DFT results

SrPt2Zn3 (P6/mmm), [11-20]–[1-100] shear strain: +1.12% by PBEsol (remark: without LO-TO splitting) → ω_max(Γ) 226 cm-1